Computed values

DFT (r2SCAN) run on BeGeAs2 (space group I-42d), (111) surface (remark: may be polar) finished: surface energy = 1.04 J m⁻²
PET-MAD corrected by r²SCAN, by classical dynamics run on PbZrO4 (space group P2/c), temperature: 1600 finished: average linear CTE (300–1600 K, MD with a DFT-corrected MLIP) = 5.2 ppm/°C
DFT (r2SCAN) run on PtO (space group P42/mmc) finished: magnetic moment = 0.00 μB/atom
r²SCAN+rVV10 run on CsSc25Hf5Se32S16 (space group P2/m) finished: bulk modulus B0 = 24 GPa
DFT (r2SCAN) run on NiTi11O24 (001) surface (space group Pmma), on: cation finished: H2O adsorption energy at a metal or metalloid cation site = -1.26 eV, NH3 adsorption energy at a metal or metalloid cation site = -1.98 eV, relative energy of adsorption ΔEad(H2O) − ΔEad(NH3) at a surface metal or metalloid ion = 0.72 eV
DFT (r2SCAN) run on CaHgO2 (space group P63/mmc) finished: magnetic moment = 0.00 μB/atom
DFT (r2SCAN) run on Ag7ZnGa7RhTe4S12 (space group P1) (remark: the magnetic order is undecided) finished: magnetic moment = 0.00 μB/atom
DFT (r2SCAN) run on K2BeSiH6 (space group P3m1) finished: magnetic moment = 0.00 μB/atom
DFT (r2SCAN) run on Sc4ON3 (space group Pm-3m) finished: density ρ = 4.40 g cm⁻³, energy relative to competing phases = 12 meV/atom, cohesive energy per atom = 6.66 eV atom⁻¹, DOS at EF = 0.16 per eV per atom
hybrid DFT (HSE06) run on potassium tin tribromide (space group Pnma) finished: volume per atom = 36.1 Å³/atom
DFT (r2SCAN) run on Sr15Co2Sc2Ti6O35 (space group P1) finished: ΔEf = -3.10 eV atom⁻¹
DFT (r2SCAN) run on Sc6Ni15Si7 (space group R-3m) finished: ΔEf = -0.67 eV atom⁻¹